DFT results

Al4Te2SeS (P3m1) | MACE-MPA-0+D3(BJ) (machine-learned potential) | bulk modulus 28 GPa
PbSnBr4 (R-3m, No. 166) | rev-vdW-DF2 | bulk modulus 16 GPa